Simulation summary

| Compound | Space group | System | Functional | Isomer shift at Ru nuclei with respect to a metallic Ru absorber [mm/s] | Ru quadrupole coupling constant [mm/s] |
|---|---|---|---|---|---|
| Cs₂ZnRuC₆N₆ | No. 225 | 99Ru nuclear gamma resonance (NGR) spectrum | DFT-r2SCAN | -0.06 | 0.00 |